We ran r²SCAN on Mn3InC [Pm-3m] and found that its plasma frequency is 2.32 eV, its root mean square (RMS) electron velocity on the Fermi surface is 2.48 ×10⁵ m/s and its bulk resistivity × electron mean free path is 23.5 ×10⁻¹⁶ Ω m². When tetragonal intermetallic Ba2Zn3In4Al [P-4m2] is calculated with r²SCAN, the bulk modulus is 48 GPa. When rhombohedral intermetallic Ca3Mg7Ag2 [R-3m] is calculated with r²SCAN, the energy width ΔE of the hyperbolic window is 0.00 eV and the average interband ε₂ between 800 and 2500 nm is 35. When monoclinic lithium lanthanum uranium sulfide LiLa2US6 [P2_1/c] is calculated with r²SCAN, the effective mass of electrons is 8.10 m0. We ran r²SCAN on MoNi12Sn3 [P4/mmm] and found that its N(EF) including spin-orbit coupling is 0.60 per eV per atom. When Co3InGe2 [P6/mmm] is calculated with r²SCAN, the plasma frequency is 2.98 eV, the root mean square (RMS) electron velocity on the Fermi surface is 4.00 ×10⁵ m/s, the bulk resistivity × electron mean free path is 23.6 ×10⁻¹⁶ Ω m², the lowest plasma frequency ωp is 2.49 eV, the Drude plasma energy (maximum over directions) is 3.79 eV and the product of resistivity and electron mean free path along the most favourable axis is 15.7 ×10⁻¹⁶ Ω m². We ran r²SCAN on trigonal magnesium rhodium antimonide Mg2Rh3Sb [P-3m1] and found that its dNN(Mg–Rh) is 2.67 Å and its dNN(Rh–Sb) is 2.69 Å. When trigonal sodium calcium molybdenum fluoride NaCaMoF6 [P-31c] is calculated with r²SCAN+U, the 4d orbital population per Mo atom (occupied states) is 3.9, the DOS-weighted average of E − E_VBM over occupied Mo 4d states is -2.32 eV, the 2p orbital population per F atom (occupied states) is 5.7 and the DOS-weighted average of E − E_VBM over occupied F 2p states is -4.05 eV. We ran r²SCAN+rVV10 on MnSAt [Pmmn] and found that its modulus of the sulfur nuclear quadrupole coupling e²Qq/h is 7.47 MHz, its highest S NQR frequency is 4.05 MHz, its electric field gradient Vzz at At is -91.0 ×10²¹ V/m² and its (Vxx − Vyy)/Vzz at the At site is 0.33. When monoclinic thallium lead manganese chloride TlPbMnCl5 [C2/c] is calculated with r²SCAN+U+rVV10, the energy above hull (E_hull) is 96 meV/atom, the volumetric mass density is 4.32 g cm⁻³ and the E_form (SOC) is -1.288 eV per atom. We ran r²SCAN on monoclinic strontium palladium indium oxide Sr2PdInO6 [P2_1/c] and found that its volume dependence of the magnetic moment, ∂ln m/∂ln V is 0.18 and its bulk modulus (K) is 147 GPa. We ran r²SCAN+U on monoclinic BeMnSi2O6 [C2/c] and found that its energy above hull (E_hull) is 18 meV/atom and its volumetric mass density is 3.32 g cm⁻³.